DFT results

| Compound | Space group | Theory | n(Ni 3d) per atom summed over filled states | Occupied Ni 3d band centre relative to E_F [eV] | n(Pd 4d) per atom summed over filled states | Occupied Pd 4d band centre relative to E_F [eV] | n(Ag 4d) per atom summed over filled states | Occupied Ag 4d band centre relative to E_F [eV] |
|---|---|---|---|---|---|---|---|---|
| Ni₄Pd₅Ag | P4/mmm | r2SCAN meta-GGA | 8.7 | -1.97 | 9.4 | -3.06 | 9.8 | -4.55 |